Simulation summary

Within r2SCAN + SOC, rhombohedral Sb2TeSe2 (R3m, No. 160) (remark: The undoped crystal's own electrons and holes change the coefficient by 10 μV/K or more up to 10¹⁹ per cm³ at 600 K and up to 10²⁰ at 900 K, and the second set's often at heavier doping and lower temperature too. Those values hang on the gap, and on giving electrons and holes the same relaxation time. r2SCAN usually makes a gap too narrow. HSE06 gives these bands a gap of 0.32 eV) is found to have a undoped carriers of each sign (300 K) of 5.9e+16 per cm³, a undoped carriers of each sign (600 K) of 2.1e+18 per cm³ and a undoped carriers of each sign (900 K) of 1.1e+19 per cm³.
Within HSE06 + SOC, orthorhombic SrIrIn4 (Pmma, No. 51) is found to have a undoped carriers of each sign (300 K) of 3.1e+21 per cm³, a undoped carriers of each sign (600 K) of 3.2e+21 per cm³ and a undoped carriers of each sign (900 K) of 3.2e+21 per cm³.
cubic CsSnBr3 (Pm-3m, No. 221) was studied in HSE06 + SOC, where its undoped carriers of each sign (300 K) equals 7.2e+14 per cm³, its undoped carriers of each sign (600 K) equals 7e+16 per cm³ and its undoped carriers of each sign (900 K) equals 5e+17 per cm³.
Within HSE06 + SOC, rhombohedral Sn3S4 (R-3m, No. 166) is found to have a undoped carriers of each sign (300 K) of 8.3e+20 per cm³, a undoped carriers of each sign (600 K) of 9.3e+20 per cm³ and a undoped carriers of each sign (900 K) of 1.1e+21 per cm³.
trigonal SrMg2BiSb (P3m1, No. 156) was studied in r2SCAN + SOC (remark: The undoped crystal's own electrons and holes change the coefficient by 10 μV/K or more up to 10¹⁸ per cm³ at 900 K, and the second set's often at heavier doping and lower temperature too. Those values hang on the gap, and on giving electrons and holes the same relaxation time. r2SCAN usually makes a gap too narrow. HSE06 gives these bands a gap of 0.86 eV), where its undoped carriers of each sign (600 K) equals 2.3e+16 per cm³ and its undoped carriers of each sign (900 K) equals 5.9e+17 per cm³.
Within r2SCAN + SOC, gray As (R-3m) (remark: The undoped crystal's own electrons and holes change the coefficient by 10 μV/K or more up to 10²⁰ per cm³ at 300 K, up to 10²¹ at 600 K and up to 10²¹ at 900 K, and the second set's often at heavier doping and lower temperature too. Those values hang on the overlap, and on giving electrons and holes the same relaxation time. r2SCAN can close a real gap. HSE06 gives these bands no gap) is found to have a undoped carriers of each sign (300 K) of 3e+20 per cm³, a undoped carriers of each sign (600 K) of 3.2e+20 per cm³ and a undoped carriers of each sign (900 K) of 3.7e+20 per cm³.
rhombohedral ordered Cd0.8Zn0.2S (R3m, No. 160) was studied in r2SCAN + SOC, where its undoped carriers of each sign (900 K) equals 1.8e+15 per cm³.
Within HSE06 + SOC, TaFeP (Pnma) is found to have a undoped carriers of each sign (300 K) of 1.2e+21 per cm³, a undoped carriers of each sign (600 K) of 1.2e+21 per cm³ and a undoped carriers of each sign (900 K) of 1.4e+21 per cm³.
Within HSE06 + SOC, monoclinic InSb2S4F (C2/m, No. 12) is found to have a undoped carriers of each sign (900 K) of 1.3e+15 per cm³.
rhombohedral ordered BiSbTe1.5Se1.5 (R3m, No. 160) was studied in r2SCAN + SOC (remark: The undoped crystal's own electrons and holes change the coefficient by 10 μV/K or more up to 10¹⁹ per cm³ at 300 K, up to 10²⁰ at 600 K and up to 10²⁰ at 900 K, and the second set's often at heavier doping and lower temperature too. Those values hang on the gap, and on giving electrons and holes the same relaxation time. r2SCAN usually makes a gap too narrow. HSE06 gives these bands a gap of 0.06 eV), where its undoped carriers of each sign (300 K) equals 1.2e+18 per cm³, its undoped carriers of each sign (600 K) equals 1.3e+19 per cm³ and its undoped carriers of each sign (900 K) equals 3.8e+19 per cm³.
Hg3BeTe4 (P-43m) was studied in HSE06 + SOC, where its undoped carriers of each sign (600 K) equals 2e+16 per cm³ and its undoped carriers of each sign (900 K) equals 3.1e+17 per cm³.
tetragonal ordered CdTe0.25Se0.25S0.5 (I-42m, No. 121) was studied in HSE06 + SOC, where its undoped carriers of each sign (900 K) equals 2.8e+15 per cm³.